Formula; Symmetry; Method; Result
Au1 C1 Rh1 Sr2; #123; DFT-r2SCAN; "real permittivity ε′ at 633 nm -1.3; ε2 at 633 nm 14"
Ag1 Mg1 Y3; #63; DFT-r2SCAN; number of electrons per f.u. not assigned to any atom 0.26